Computed values

[r2SCAN+rVV10] MnSe [P-3m1]: density = 4.59 g/cm³, cohesive energy = 3.95 eV/atom; vs observed: MnSe (Fm-3m): density = 5.55 g/cm³ (288 K); MnSe (α, Fm-3m): cohesive energy = 697.5 kJ/mol (298 K, mass spectrometry)
[r²SCAN] Ti3NiN4 [P2_1/m] (remark: the magnetic order is undecided): largest atomic moment = 0.77 μB, magnetisation = 0.00 T, size of the spin polarisation at Fermi level = 0.0 %, lead of parallel spins over the best other order = -2 meV per magnetic atom
[GGA-PBE] cubic antiperovskite Mn3SbN: net magnetic moment = 0.54 μB/atom
[r2SCAN+U+rVV10] TcVCl6 [P-31m]: largest atomic moment = 2.17 μB, magnetisation = 0.00 T, lead of parallel spins over the best other order = -109 meV per magnetic atom